Simulation summary

r2SCAN meta-GGA run on Σ3 (112)[1-10] symmetric tilt grain boundary in fcc Cu finished: shortest Cu–Cu interatomic distance = 2.41 Å